Crystal; Symmetry; System; Method; Remark; Magnetization M [μB/atom]
cubic Nd₃InN; Pm-3m, No. 221; -; HSE06; doubtful: the cells may be in different spin or electronic states, so their differences needn't come from the stated change; 2.2
triclinic CuC₂N₂O₂; P-1, No. 2; -; LDA+U; not the ground state; 0.1
tetragonal Fe₂RuZn₃; P4/mmm, No. 123; with the lattice vectors of Fe₂RuAl₃; r2SCAN; doubtful: it relaxed to a cell whose proportions differ from the given one's by over 8%; 1.0
tetragonal MnFe₂Co₃; P4/mmm, No. 123; -; HSE06; -; 2.4